## Ca5MgFe4C14O40 (space group P-1)
r2SCAN+U results
calculated density: 2.77 g/cm3
signed distance to the hull of all other phases (positive above): 14 meV per atom

## Mg6La3Sb7O28 (space group P-1)
r2SCAN results
calculated density: 5.67 g/cm3
signed distance to the hull of all other phases (positive above): 75 meV per atom
E_coh: 5.03 eV atom⁻¹

## rhodium gold antimonide RhAu3Sb2 (space group P2/m)
r2SCAN+rVV10 results
calculated density: 13.10 g/cm3
signed distance to the hull of all other phases (positive above): 53 meV per atom
E_coh: 4.01 eV atom⁻¹
N(EF): 0.27 per eV per atom

## ZnB4Sb3 (space group P1)
r2SCAN+rVV10 results
calculated density: 5.49 g/cm3
signed distance to the hull of all other phases (positive above): 80 meV per atom
E_coh: 4.35 eV atom⁻¹
N(EF): 0.12 per eV per atom

## IrSe2 (space group P-3m1)
r2SCAN+rVV10 results
calculated density: 9.78 g/cm3
E_coh: 4.66 eV atom⁻¹
N(EF): 0.593 per eV per atom

## niobium nitride Nb5N4 (space group R-3m)
r2SCAN results
calculated density: 8.19 g/cm3
signed distance to the hull of all other phases (positive above): 153 meV per atom
E_coh: 6.79 eV atom⁻¹
N(EF): 0.64 per eV per atom

## copper titanium sulfide CuTiS2 (space group Pmn2_1)
r2SCAN+rVV10 results
calculated density: 4.53 g/cm3
signed distance to the hull of all other phases (positive above): 91 meV per atom
E_coh: 4.91 eV atom⁻¹
N(EF): 0.35 per eV per atom

## Ge3O5 (space group Pbca)
r2SCAN results
calculated density: 5.60 g/cm3
signed distance to the hull of all other phases (positive above): 30 meV per atom
E_coh: 4.90 eV atom⁻¹

## GaSi2 (space group C2/c)
r2SCAN results
calculated density: 3.46 g/cm3
signed distance to the hull of all other phases (positive above): 36 meV per atom
E_coh: 4.02 eV atom⁻¹
N(EF): 0.10 per eV per atom

## hafnium sesquioxide (space group P4_2/nmc)
r2SCAN results
calculated density: 12.25 g/cm3
signed distance to the hull of all other phases (positive above): 110 meV per atom
E_coh: 7.57 eV atom⁻¹
N(EF): 0.16 per eV per atom

## MgYAsS (space group P3m1)
r2SCAN+rVV10 results
calculated density: 3.77 g/cm3
signed distance to the hull of all other phases (positive above): 109 meV per atom
E_coh: 4.73 eV atom⁻¹

## RhPd2 intermetallic (space group P-3m1)
r2SCAN results
calculated density: 12.04 g/cm3
signed distance to the hull of all other phases (positive above): 28 meV per atom
E_coh: 4.52 eV atom⁻¹
N(EF): 1.64 per eV per atom